Computed values

amorphous phase of InGaZnO4 (3 K/ps quench), In atom (bonded to 5 O; to 6 O without the defect; 2.40 Å from the defect) at an O vacancy (charge +2; the missing O was bonded to 2 In, 1 Ga and 1 Zn; nearest metals In at 2.3 Å, Zn at 2.4 Å, In at 2.4 Å, Ga at 2.7 Å and Zn at 3.2 Å); DFT-r2SCAN (remark: not checked against measurements; a learned potential made the glass; without the cell's charged background, about 0.2 eV higher per unit of positive charge; with the core hole its sign may differ); initial-state ΔBE(In 1s) vs. the In mean in the defect-free film: 0.25 eV; initial-state In 1s core-level binding energy shift relative to the same atom in the defect-free structure: 0.09 eV